Within vdW-DF-C09, CdY₂Ge₂ in P4/mbm is found to have a density of states within about 0.4 eV of the Fermi level of 0.319 states/eV per atom.